DFT results

Within r2SCAN, trigonal ordered Ba0.5Ca0.5Fe2O4 in #162 is found to have a Neel temperature of 700 K, a mean field temperature of 1550 K, a Curie Weiss temperature of -1420 K, a magnon bandwidth of 178 meV, a fastest magnon speed of 49 km/s and a slowest magnon speed of 6.1 km/s.
Within r2SCAN+U, trigonal Cl9Cs3Li2U in #164 is found to have a nearest neighbours (Li–Cl) of 2.34 Å, a nearest neighbours (U–Cl) of 2.63 Å and a nearest neighbours (Cs–Cl) of 3.57 Å.
orthorhombic Ta5V in #65 was studied in r2SCAN, where its calculated band gap with spin-orbit coupling equals 0.00 eV.
tetragonal Al4Au4Ca in #137 was studied in r2SCAN, where its nearest neighbours (Au–Al) equals 2.57 Å and its nearest neighbours (Ca–Au) equals 3.18 Å.
monoclinic C6H16Cl2GeP2 in #15 was studied in r2SCAN+rVV10, where its electron mass (at 3° from c) equals 1.1 m_e, its electron mass (at 3° from the normal to the bc plane) equals 1.7 m_e and its electron mass (along b) equals 2.4 m_e.
monoclinic Cd5Cl16Mn3 in #8 was studied in r2SCAN+U+rVV10, where its energy above hull equals 10 meV/atom and its density equals 3.70 g/cm³.
rhombohedral CuGa2MgSc4 in #166 was studied in r2SCAN, where its field gradient Vzz (Mg) equals -0.55 ×10²¹ V/m², its field gradient's asymmetry (Mg) equals 0.00, its quadrupole coupling size (Mg) equals 2.64 MHz, its highest NQR line (Mg) equals 0.792 MHz, its field gradient Vzz (Cu) equals 1.97 ×10²¹ V/m² and its field gradient's asymmetry (Cu) equals 0.00.
Ta3PoI7 in P3m1 was studied in r2SCAN+rVV10, where its mean Bader charge (Ta) equals 1.23 e, its mean Bader charge (Po) equals -0.35 e and its mean Bader charge (I) equals -0.48 e.
Within r2SCAN+U shifted to the HSE06 gap, trigonal MnNb2O9Sr3 in #164 is found to have a refractive index at long wavelengths of 2.10, an electronic permittivity of 4.40, a refractive index at 589 nm of 2.16, a birefringence at long wavelengths of 0.020, a birefringence at 589 nm of 0.017 and an onset of direct absorption at 1 per μm of 2.90 eV.
Within r2SCAN, FeCo6Ga in P-6m2 is found to have a magnetic moment of 1.6 μB/atom.
monoclinic AgHfLiSe3 in #11 was studied in r2SCAN, where its distance to the next valence band equals 0.03 eV.
BaSrTi2O6 in P4/mmm was studied in GW (G0W0@r2SCAN), where its calculated band gap equals 3.5 eV. As measured, Ba0.5Sr0.5TiO3 (alloy, Pm-3m) has an optical gap of 3.2 eV (film, spin-coated at 8000 rpm on Si(100), annealed 850 C, reflectance Tauc plot).
Within HSE06, rhombohedral ordered MgTe0.75Se0.25 in #160 is found to have a calculated band gap of 2.8 eV.
orthorhombic rubidium metaphosphate (RbPO3) in #62 was studied in r2SCAN, where its gap slope with pressure equals 157 meV/GPa, its calculated gap slope with log volume equals -3.56 eV, its calculated least direct gap slope with log volume equals -3.56 eV and its hydrostatic bulk modulus equals 22.7 GPa.
Within r2SCAN, tetragonal Al4Ga2IrLa in #123 is found to have a field gradient Vzz (La) of 9.48 ×10²¹ V/m², a field gradient's asymmetry (La) of 0.00, a quadrupole coupling size (La) of 47.2 MHz, a highest NQR line (La) of 10.1 MHz, a field gradient Vzz (Ga) of -0.94 ×10²¹ V/m² and a field gradient's asymmetry (Ga) of 0.00.
Within r2SCAN, monoclinic CuY3Zn3 in #12 is found to have a plasma frequency of 2.49 eV, a rms Fermi velocity of 2.91 ×10⁵ m/s, a resistivity times mean free path of 24.9 ×10⁻¹⁶ Ω m², a lowest plasma frequency of 1.93 eV, a highest plasma frequency of 3.01 eV and a resistivity times mean free path along best axis of 18.8 ×10⁻¹⁶ Ω m².